Calculated properties

HSE06-D3(BJ)//r2SCAN+rVV10 predicts that the reaction Hf(en)* + 4 Cl* → Hf vacancy + HfCl4(en)(g) (en = ethylenediamine) at a top Hf atom (originally bonded to 4 O and 3 Cl) on chlorinated (-111)-oriented slab of monoclinic HfO2 with 9.2 × 10¹⁴ chlorine atoms per cm² (in-plane supercell area: 1.31 nm2) (remark: not checked against measurements; includes the strain of a crowded layer; may include a rearrangement of the surface) has an energy to desorb the etch product of 2.04 eV.
r2SCAN+rVV10 predicts that the reaction Al(HCOO)2* + F* → AlF(HCOO)2(g) at the added Al atom (originally bonded to 5 F) on α-AlF3(01-12) with one added AlF3 unit (1.92 nm² cell) (remark: not checked against measurements) has an energy to desorb the etch product of 4.37 eV.
HSE06-D3(BJ)//r2SCAN+rVV10 predicts that the reaction Al(NMe2)* + 2 F* → Al vacancy + AlF2(NMe2)(g) at a top Al atom (originally bonded to 3 F and 3 O) on fluorinated α-Al2O3(0001), θ(F) = 10.2 nm⁻² (reconstructed surface, 1.37 nm² cell) (remark: not checked against measurements; the starting site has a lower form; the surface has many rebuilt forms, and lower ones may exist) has an energy to desorb the etch product of 5.45 eV.